Simulation summary

With DFT-PBEsol, we obtain for the (11-20) surface of BaMgCu2 (R-3m) (4.5 Å film) a WF of 3.06 eV.
Calculations on a Sn-for-Ti substitution (site 1 of 3) in Hf4Ti3CN6 (R3m) (doped with 16.7% tin) with DFT (r2SCAN) yield a density of states N(E) averaged over approximately E_F ± 0.4 eV of 0.291 states/eV per atom.
Calculations on a Fe-for-Al substitution (site 1 of 2) in In4Al2P3As3 (P3m1) (1/8 substitution) with DFT (r2SCAN) yield a substitution energy of 2.03 eV.
Calculations on LiZnCl3 (Cmc2_1) with r2SCAN+D3(BJ) yield an electron effective mass of 0.48 m0.
Calculations on CsTlO2 (11-20) (R-3m) (film 7.1 angstroms in thickness) with MACE-MPA-0+D3(BJ) (machine-learned potential) yield a surface energy of 0.41 J m-2.
With HSE06+D3, we obtain for InAl2Se3 (C2/m) a ρ_calc of 4.128 g/cm3, an average nearest-neighbor distance of 2.463 Å, an a-axis length of 17.77 Å, a b-axis length of 3.797 Å, a length of lattice vector c of 10.05 Å and a conventional unit-cell parameter β of 105.7 degrees.
Calculations on the (100) surface of TiTaW4 (Cmmm) (4.5 Å film) with PET-OMAD-S (machine-learned potential) yield a surface energy of 2.98 J m-2.
Calculations on Sr2MoO5 (C2/m) with r2SCAN0 yield a calculated largest E_g near the Fermi energy of 4.772 eV and a calculated ε(lowest unoccupied) − ε(highest occupied) of 4.772 eV.
With hybrid DFT (HSE06), we obtain for Ag3CuAl3 (I4mm) (remark: doubtful: it includes the strain energy of another functional's geometry) a heat of formation of -0.04 eV/atom.
With MS-PBEl, we obtain for a (010) surface slab of TaW2Mo (thickness t ≈ 11 Å (ordered-cell indices), Ru substitution at the outermost Mo sites) a density of states N(E) averaged over approximately E_F ± 0.2 eV of 0.604 states/eV per atom.
Calculations on a neutral vacancy on the Hg sublattice (site 3 of 3) in Cd3Hg3S4Te2 (P3m1) (48 atoms per supercell, pure elements as reference) with optPBE-vdW yield a formation energy E_f of 0.53 eV.
Calculations on Fe4Rh5Zn (110) (P4/mmm) (film 6.3 angstroms in thickness) with DFT-PBEsol yield a surface energy of 2.25 J m-2.